Task: estimate the AM05 result for ordered Ga0.25Al0.75P0.75Sb0.25 in Pmm2, #25.
Answer: computed band gap 0.70 eV

Task: estimate the PBEsol+DMFT result for Fe2MnPd in Cmmm (remark: not the ground state).
Answer: computed band gap 0.00 eV

Q: What does HSE06 hybrid DFT give for ZnGe in Cm, #8?
A: The computed band gap is 0.00 eV.

Task: estimate the HISS result for MgCd2S3 in P3m1, #156.
Answer: computed band gap 3.00 eV

Task: estimate the r2SCAN0 result for Sn4ZnPbS2Te4 in Cm, #8.
Answer: computed band gap 1.32 eV

Q: What does HSE06 hybrid DFT give for BAlAs2 in Pmm2 (-1.5% biaxial strain in the (001) plane)?
A: The computed band gap is 0.76 eV.

Task: estimate the rVV10 result for HfPt3S8 in P-3m1, #164 (under biaxial strain of +3% in the (0001) plane, other dimensions fixed).
Answer: computed band gap 0.48 eV

Q: What does PBEsol+DMFT give for L12 Pd3Au?
A: The computed band gap is 0.00 eV.

Task: estimate the r2SCAN0 result for ordered In0.25Ga0.75Sb in Amm2, #38.
Answer: computed band gap 1.17 eV
Measurements on In0.25Ga0.75Sb (alloy, F-43m) find a band gap of 0.5 eV (polycrystal, 300 K, electrical and optical).

Task: estimate the DFT (PBEsol) result for CaPbTi2O6 in Amm2, #38.
Answer: computed band gap 2.12 eV

Q: What does mBJ give for ordered Mg0.8Zn0.2Te in I-4m2, #119?
A: The computed band gap is 2.96 eV.

Q: What does SCAN give for LuFCl2 in C2/c?
A: The computed band gap is 5.44 eV.

Q: What does HSE06 hybrid DFT give for SnSi3 in P3m1 (-3% uniaxial strain along [0001])?
A: The computed band gap is 0.47 eV.

Q: What does WC give for γ′-Ni3Al (+2% uniaxial deformation along [001])?
A: The computed band gap is 0.00 eV.
In experiments on unstrained Ni3Al (Cu3Au type, Pm-3m), the band gap is 0 eV (a metal, no gap).

Task: estimate the HSE06 hybrid DFT result for Ni6In5Sn in R32, #155 (+1.5% shear, axes [0001] and [1-100]).
Answer: computed band gap 0.00 eV

Task: estimate the r2SCAN+rVV10 result for Ni2B in C2/m.
Answer: computed band gap 0.00 eV
Experimentally, Ni2B (I4/mcm) has a band gap of 0 eV (metallic, no gap).

Task: estimate the PBEsol+DMFT result for Rh5Co in P4/mmm, #123 (at p = 1.5 GPa).
Answer: computed band gap 0.00 eV

Task: estimate the HSE06 hybrid DFT result for CsAuF6 in R-3.
Answer: computed band gap 4.59 eV

Task: estimate the HSE06 hybrid DFT result for Si2CGe in P-4m2.
Answer: computed band gap 0.40 eV

Task: estimate the HISS result for FeIr3Al2 in P-3m1.
Answer: computed band gap 0.00 eV

Task: estimate the HSE06 hybrid DFT result for PbZn3Te4 in R3m.
Answer: computed band gap 1.25 eV

Task: estimate the HSE03 result for Hf2CrN in R-3m, #166.
Answer: computed band gap 0.00 eV

Q: What does HSEsol give for Ba2RuCuN in P4/mmm, #123?
A: The computed band gap is 0.00 eV.

Q: What does EV93 give for RbNaAuAs in Ama2, #40?
A: The computed band gap is 1.26 eV.